Simulation summary

We ran r2SCAN with spin–orbit coupling on Ag<sub>3</sub>LaS<sub>3</sub> [R-3] and found that its undoped Seebeck coefficient (a, 900 K) is -674 μV/K and its undoped Seebeck coefficient (c, 900 K) is -772 μV/K. We ran r²SCAN on Ca<sub>2</sub>Ge<sub>3</sub>O<sub>8</sub> [C2/m] (at 600 K) and found that its frequency below which heat is carried in 100 nm grains (50%) is 88 cm-1 and its frequency below which heat is carried in 100 nm grains (90%) is 327 cm-1. When LiGeTaO<sub>5</sub> [P2<sub>1</sub>/c] is calculated with r²SCAN, the rms displacement along one axis at 0 K (Li) is 0.090 Å, the rms displacement along one axis at 0 K (Ge) is 0.035 Å, the rms displacement along one axis at 0 K (Ta) is 0.028 Å and the rms displacement along one axis at 0 K (O) is 0.058 Å. We ran r2SCAN+rVV10 and r2SCAN on AlGaSb<sub>2</sub> [P-4m2] and found that its mean longitudinal polar phonon is 33 meV. When Al<sub>16</sub>Ni<sub>7</sub>Ti<sub>6</sub> [Fm-3m] is calculated with r²SCAN, the superconducting temperature at other mu star (0.10) is 0.00 K and the superconducting temperature at other mu star (0.16) is 0.00 K. When MnGa2O4 [I-4] (at 300 K) is calculated with r2SCAN+U, the median free path (heat carriers) is 75 nm, the median speed (heat carriers) is 2.9 km/s and the median lifetime (heat carriers) is 22 ps. When hole carriers in Al<sub>4</sub>CON<sub>2</sub> [I-42m] is calculated with HSE06 with spin–orbit coupling, the Seebeck coefficient at 600 K (doping 1e+18 per cm³) is 683 μV/K, the Seebeck coefficient at 600 K (doping 1e+19 per cm³) is 485 μV/K, the Seebeck coefficient at 600 K (doping 1e+20 per cm³) is 289 μV/K and the Seebeck coefficient at 600 K (doping 1e+21 per cm³) is 118 μV/K. We ran r2SCAN with spin–orbit coupling on electron carriers in Be<sub>2</sub>ZnSe<sub>3</sub> [Cc] and found that its Seebeck coefficient at 900 K (doping 1e+18 per cm³) is -613 μV/K, its Seebeck coefficient at 900 K (doping 1e+19 per cm³) is -416 μV/K, its Seebeck coefficient at 900 K (doping 1e+20 per cm³) is -231 μV/K and its Seebeck coefficient at 900 K (doping 1e+21 per cm³) is -84 μV/K.